DFT results

- IrCu3 (P4/nmm): r2SCAN Re(ε) at 633 nm -14, imaginary part of the relative permittivity at 633 nm 26
- orthorhombic Zr₂WO₄(PO₄)₂: HSE06 calculated band gap E_g 5.3 eV
- barium calcium aluminum antimonide (Ba₂CaAl₂Sb₄) (C2/m, No. 12): r2SCAN+rVV10 magnitude of the Ca quadrupole coupling constant 2.96 MHz, highest Ca NQR frequency 0.635 MHz, electric field gradient (EFG) V_zz at aluminum nuclei -1.45 ×10²¹ V/m², EFG asymmetry (Al) 0.22, magnitude of the Al quadrupole coupling constant 5.13 MHz, highest Al NQR frequency 1.52 MHz
- C19H16FN3O (P-1): r2SCAN+rVV10 electron band mass 13.00 mₑ
- CsFeZrSe3 (P21/m): r2SCAN+rVV10 valence-band separation E_v1 − E_v2 within the VBM spin channel 0.00 eV
- intermetallic FeRhPd (I4mm, No. 107): r2SCAN formation energy per atom -0.1 eV atom⁻¹
- Cs₂PaOI₅ (I4mm, No. 107): r2SCAN+rVV10 electric field gradient (EFG) V_zz at oxygen nuclei -2.50 ×10²¹ V/m², EFG asymmetry (O) 0.00, magnitude of the O quadrupole coupling constant 1.55 MHz, highest O NQR frequency 0.464 MHz
- intermetallic Ti₈CoAg₃ (P4/mmm, No. 123): r2SCAN volume dependence of the magnetic moment, ∂ln m/∂ln V 2.14, B 125 GPa
- rubidium lanthanum praseodymium telluride (Rb₃La₂PrTe₆) (C2/m, No. 12): HSE06 (remark: 4f levels left out) calculated minimum direct band gap 2.55 eV
- intermetallic Ti₂Cu₂Au (P4/mbm, No. 127): r2SCAN density of states at the Fermi energy 0.96 per eV per atom
- rubidium indium bromide (RbIn₄Br₅) (I4/m, No. 87): r2SCAN+rVV10 in-plane (ab) hole effective mass 0.77 mₑ, c-axis hole mass m_h,c 0.32 mₑ
- platinum tin telluride (PtSnTe) (P2₁3, No. 198): r2SCAN electric field gradient (EFG) V_zz at tin nuclei 19.3 ×10²¹ V/m², EFG asymmetry (Sn) 0.00, electric field gradient (EFG) V_zz at tellurium nuclei -11.5 ×10²¹ V/m², EFG asymmetry (Te) 0.00
- intermetallic Ru₃CuAl₄ (Pmmm, No. 47): r2SCAN formation energy per atom -0.7 eV atom⁻¹
- Sr2FeO4 (I4/mmm): HSE06 calculated band gap E_g 0.0 eV
- MnFe2Pd6 (C2/m): r2SCAN Mn–Pd nearest-neighbor distance 2.58 Å, Fe–Pd nearest-neighbor distance 2.63 Å
- intermetallic BaCu₅Au₇ (Imm2, No. 44): r2SCAN shortest Cu–Cu distance 2.60 Å, Cu–Au nearest-neighbor distance 2.62 Å, Ba–Au nearest-neighbor distance 3.11 Å